DFT results

| Compound | Space group | System | Method | Remark | Result |
|---|---|---|---|---|---|
| GaAs (gallium(III) arsenide) | F-43m, #216 | sulfur on the arsenic sublattice at the As core of a vacancy-type Frank partial, Burgers vector 1/3⟨111⟩, line along ⟨110⟩, fault plane (111), lowest core structure found, one defect per 16.0 Å of line | dielectric-dependent r2SCAN hybrid on r2SCAN geometries | the same calculation in r2SCAN missed its lab check in Si; the clean core has a lower form, which was corrected for; includes the potential of a charged line, which depends on the cell | binding energy to the dislocation (positive if they attract, charge +1) 0.87 eV |
| Ta | Im-3m | Zr on Ta's site at the 1/2⟨111⟩ edge dislocation, Burgers vector 1/2⟨111⟩, line along ⟨112⟩, glide plane (110), one defect per 8.0 Å of line | RPBE on PBEsol geometries | the same calculation in r2SCAN missed its lab check | binding energy to the dislocation (positive if they attract) 0.59 eV |
| SiC | P63mc | C vacancy at the Si core of the basal 90° Shockley partial, 4H polytype, Burgers vector 1/3⟨1-100⟩, line along ⟨11-20⟩, glide plane (0001), core structure: glide set, with the single-period reconstruction, one defect per 12.3 Å of line | r2SCAN | this method missed its lab check in Si; may include the metastable core's own relaxation | binding energy to the dislocation (positive if they attract, Fermi level 0.51 eV above the valence band) 1.72 eV; binding energy to the dislocation (positive if they attract, Fermi level 2.07 eV above the valence band) 3.14 eV |
| AlN | P63mc | interstitial H at the threading mixed (a+c) dislocation, Burgers vector 1/3⟨11-23⟩, line along [0001], glide plane (1-100), lowest core structure found, one defect per 10.0 Å of line | r2SCAN | this method missed its lab check in Si; may not be converged with the cell's size | binding energy to the dislocation (positive if they attract, charge +1) 2.26 eV; binding energy to the dislocation (positive if they attract, charge 0) 2.89 eV; binding energy to the dislocation (positive if they attract, charge -1) 2.14 eV |
| Si (elemental silicon) | Fd-3m, #227 | Zr interstitial at the vacancy-type Frank partial, Burgers vector 1/3⟨111⟩, line along ⟨110⟩, fault plane (111), core structure: 5/7 ring, with every atom fourfold, one defect per 15.4 Å of line | dielectric-dependent r2SCAN hybrid on r2SCAN geometries | the same calculation in r2SCAN missed its lab check | binding energy to the dislocation (positive if they attract, Fermi level at mid-gap, charge 0 at the core and +1 in the bulk) 1.81 eV |
| GaSb (gallium(III) antimonide) | F-43m, #216 | Ga vacancy at the Ga-core 90° Shockley partial, Burgers vector 1/6⟨112⟩, line along ⟨110⟩, glide plane (111), core structure: glide set, with the double-period reconstruction, one defect per 17.3 Å of line | HSE06 on r2SCAN geometries | the same calculation in r2SCAN missed its lab check in Si; includes the potential of a charged line, which depends on the cell; an electronic state is unsure | binding energy to the dislocation (positive if they attract, Fermi level 0.1 eV above the valence band) 1.90 eV; binding energy to the dislocation (positive if they attract, Fermi level 0.68 eV above the valence band) 0.41 eV |
| Nb (niobium metal) | Im-3m, #229 | substitutional Sb on the Nb site at the 1/2⟨111⟩ screw dislocation, Burgers vector 1/2⟨111⟩, line along ⟨111⟩, one defect per 8.5 Å of line | PBEsol | the same calculation in r2SCAN missed its lab check in other metals; only the best place tried, as it's hardly bound or is repelled | binding energy to the dislocation (positive if they attract) -0.01 eV |
| ZnSe | F-43m | Cu on Zn's site at the Zn core of the 30° Shockley partial, Burgers vector 1/6⟨112⟩, line along ⟨110⟩, glide plane (111), core structure: glide set, unreconstructed, one defect per 16.0 Å of line | HSE06 on r2SCAN geometries | the same calculation in r2SCAN missed its lab check in Si; includes the potential of a charged line, which depends on the cell | binding energy to the dislocation (positive if they attract, charge -1) 0.91 eV |
| GaP (gallium(III) phosphide) | F-43m, #216 | S_P at the Ga core of the 30° Shockley partial dislocation, Burgers vector 1/6⟨112⟩, line along ⟨110⟩, glide plane (111), core structure: glide set, with its core atoms paired along the line, one defect per 15.4 Å of line | dielectric-dependent r2SCAN hybrid on r2SCAN geometries | the same calculation in r2SCAN missed its lab check in Si; includes the potential of a charged line, which depends on the cell | binding energy to the dislocation (positive if they attract, charge +1) 0.42 eV |
| C | Fd-3m | interstitial N at the Lomer edge dislocation, Burgers vector 1/2⟨110⟩, line along ⟨110⟩, glide plane (001), core structure: 5/7 ring, one defect per 10.1 Å of line | HSE06 on r2SCAN geometries | the same calculation in r2SCAN missed its lab check in Si; the crystal between the cell's cores is strongly sheared | binding energy to the dislocation (positive if they attract, Fermi level at mid-gap, charge -1 at the core and 0 in the bulk) 7.25 eV; binding energy to the dislocation (positive if they attract, charge 0) 6.75 eV; binding energy to the dislocation (positive if they attract, charge -1) 8.61 eV |
| BP (boron monophosphide) | F-43m, #216 | indium on the boron sublattice at the B-core 30° Shockley partial dislocation, Burgers vector 1/6⟨112⟩, line along ⟨110⟩, glide plane (111), core structure: glide set, with its core atoms paired along the line, one defect per 12.8 Å of line | dielectric-dependent r2SCAN hybrid on r2SCAN geometries | the same calculation in r2SCAN missed its lab check in Si | binding energy to the dislocation (positive if they attract, charge 0) 1.28 eV |
| Pd (palladium) | Fm-3m, #225 | S interstitial at the 1/2⟨110⟩ edge dislocation, Burgers vector 1/2⟨110⟩, line along ⟨112⟩, glide plane (111), one defect per 9.5 Å of line | PBEsol | the same calculation in r2SCAN missed its lab check in other metals | binding energy to the dislocation (positive if they attract) 1.49 eV |
| GaN (gallium(III) nitride) | P63mc, #186 | chromium on the gallium sublattice at a threading edge dislocation with b = 1/3⟨11-20⟩, Burgers vector 1/3⟨11-20⟩, line along [0001], glide plane (1-100), core structure: 8 ring, one defect per 10.4 Å of line | HSE06 on r2SCAN geometries | the same calculation in r2SCAN missed its lab check in Si; the clean core has a lower form, which was corrected for | binding energy to the dislocation (positive if they attract, Fermi level at mid-gap, charge 0 at the core and +1 in the bulk) 0.93 eV; binding energy to the dislocation (positive if they attract, charge +1) 0.87 eV; binding energy to the dislocation (positive if they attract, charge 0) 1.33 eV |
| CdTe (cadmium(II) telluride) | F-43m, #216 | Na_i at the Cd core of the interstitial Frank partial dislocation, Burgers vector 1/3⟨111⟩, line along ⟨110⟩, fault plane (111), lowest core structure found, one defect per 18.5 Å of line | r2SCAN | this method missed its lab check in Si; the core shifts or is rebuilt, so it depends on the defects' spacing; includes the potential of a charged line, which depends on the cell | binding energy to the dislocation (positive if they attract, charge +1) 0.52 eV |
| BAs (boron monoarsenide) | F-43m, #216 | C_As at the B core of the 30° Shockley partial dislocation, Burgers vector 1/6⟨112⟩, line along ⟨110⟩, glide plane (111), core structure: glide set, with its core atoms paired along the line, one defect per 13.5 Å of line | r2SCAN | this method missed its lab check in Si; the clean dislocation would itself be charged; includes the potential of a charged line, which depends on the cell | binding energy to the dislocation (positive if they attract, charge -1) 0.40 eV |
| InP (indium(III) phosphide) | F-43m, #216 | Ni_In at the In core of the Lomer edge dislocation, Burgers vector 1/2⟨110⟩, line along ⟨110⟩, glide plane (001), core structure: 5/7 ring, one defect per 16.7 Å of line | HSE06 on r2SCAN geometries | the same calculation in r2SCAN missed its lab check in Si; may be much too strong, as the cell's other dislocations add to the shear; includes the potential of a charged line, which depends on the cell; the crystal between the cell's cores is strongly sheared | binding energy to the dislocation (positive if they attract, Fermi level 0.59 eV above the valence band) 0.72 eV; binding energy to the dislocation (positive if they attract, Fermi level 0.91 eV above the valence band) 0.22 eV |
| ZnTe (zinc telluride) | F-43m, #216 | sodium on the zinc sublattice at the Zn-core 30° Shockley partial dislocation, Burgers vector 1/6⟨112⟩, line along ⟨110⟩, glide plane (111), core structure: glide set, unreconstructed, one defect per 17.3 Å of line | dielectric-dependent r2SCAN hybrid on r2SCAN geometries | the same calculation in r2SCAN missed its lab check in Si; includes the potential of a charged line, which depends on the cell | binding energy to the dislocation (positive if they attract, charge -1) 0.93 eV |
| AlAs | F-43m | As on Al's site at the As core of the perfect 60° dislocation, Burgers vector 1/2⟨110⟩, line along ⟨110⟩, glide plane (111), core structure: glide set, with a 5/7 ring and a single period, one defect per 16.1 Å of line | r2SCAN | this method missed its lab check in Si | binding energy to the dislocation (positive if they attract, charge 0) 0.84 eV |
| Ge | Fd-3m | interstitial Cl at the Lomer edge dislocation, Burgers vector 1/2⟨110⟩, line along ⟨110⟩, glide plane (001), core structure: 5/7 ring, one defect per 16.1 Å of line | HSE06 on r2SCAN geometries | the same calculation in r2SCAN missed its lab check in Si; an electronic state is unsure; the crystal between the cell's cores is strongly sheared | binding energy to the dislocation (positive if they attract, charge +1) 2.31 eV |
| AlSb (aluminium antimonide) | F-43m, #216 | Zn_Al at the Sb core of the 30° Shockley partial dislocation, Burgers vector 1/6⟨112⟩, line along ⟨110⟩, glide plane (111), core structure: glide set, with its core atoms paired along the line, one defect per 17.5 Å of line | HSE06 on r2SCAN geometries | the same calculation in r2SCAN missed its lab check in Si; includes the potential of a charged line, which depends on the cell | binding energy to the dislocation (positive if they attract, charge -1) 0.33 eV |
| ZnS (zinc(II) sulfide) | F-43m, #216 | N_S at the Zn core of the 30° Shockley partial dislocation, Burgers vector 1/6⟨112⟩, line along ⟨110⟩, glide plane (111), core structure: glide set, unreconstructed, one defect per 15.2 Å of line | HSE06 on r2SCAN geometries | the same calculation in r2SCAN missed its lab check in Si; includes the potential of a charged line, which depends on the cell | binding energy to the dislocation (positive if they attract, Fermi level 1.05 eV above the valence band) 0.89 eV; binding energy to the dislocation (positive if they attract, Fermi level 2.42 eV above the valence band) 0.89 eV |
| Au (gold) | Fm-3m, #225 | substitutional Ar on the Au site at the 1/2⟨110⟩ 60° dislocation, Burgers vector 1/2⟨110⟩, line along ⟨110⟩, glide plane (111), one defect per 8.7 Å of line | PBEsol | the same calculation in r2SCAN missed its lab check in other metals | binding energy to the dislocation (positive if they attract) 0.53 eV |
| W (wolfram) | Im-3m, #229 | W-site Hf impurity at the edge dislocation (b = 1/2⟨111⟩), Burgers vector 1/2⟨111⟩, line along ⟨112⟩, glide plane (110), one defect per 7.7 Å of line | PBEsol | the same calculation in r2SCAN missed its lab check | binding energy to the dislocation (positive if they attract) 0.98 eV |
| Zr (zirconium) | P63/mmc, #194 | V_Zr at the prism ⟨a⟩ edge dislocation (line along [0001]), Burgers vector 1/3⟨11-20⟩, line along [0001], glide plane (1-100), one defect per 10.2 Å of line | r2SCAN on PBEsol geometries | this method missed its lab check in other metals | binding energy to the dislocation (positive if they attract) 1.96 eV |